| Crystal | System | Functional | Remark | O 1s XPS binding energy shift (initial-state approximation) referenced to the mean of all O sites in the defect-free film [eV] | Initial-state contribution to the O 1s binding energy shift, referenced to the same atom with no defect present [eV] |
|---|---|---|---|---|---|
| amorphous phase of InGaZnO4 (3 K/ps quench) | O atom (neighbours In at 2.07 Å (which has 5 O), In at 2.11 Å (5 O), In at 2.15 Å (6 O); 2.51 Å from the defect) at an O vacancy holding one H (charge -1; as H on metal; the missing O was bonded to 1 In, 1 Ga and 2 Zn; nearest metals Ga at 1.7 Å, Zn at 1.9 Å, In at 2.4 Å, Zn at 2.5 Å and Ga at 3.5 Å) | r2SCAN | not checked against measurements; a learned potential made the glass; it may ionize in a larger cell; metals trap two of the electrons, and in HSE06 such forms are almost never as stable as charge +1; without the cell's charged background, about 0.2 eV higher per unit of positive charge; with the core hole its sign may differ | -0.17 | -0.95 |